Simulation summary

[DFT (r2SCAN)] α-cristobalite SiO2(101) with 4.9 single silanols per nm², then modified (added HF: 0.6 per nm²), recoil ejection of F from the surface, kick along the outward normal to the F atom, which has 1 F-Si bond to the surface and lies 1.62 Å below the highest atom, 1.63 nm² cell at 0 K: F–Si bond length to the surface before the recoil = 1.60 Å, atoms-in-molecules (AIM) charge on the kicked F before the impulse = -0.85 e, mean Bader charge on the bonded Si neighbors before the kick = 3.25 e